Calculations on ordered Cd0.2Hg0.8S [I-4m2] with DFT (PBE) (remark: doubtful) yield a shear modulus (Hill average) of 15.49 GPa, a Young's modulus (Hill average) of 42.20 GPa, an elastic constant C11 of 77.97 GPa, an elastic constant C12 of 29.94 GPa, an elastic constant C13 of 45.34 GPa and an elastic constant C33 of 61.49 GPa.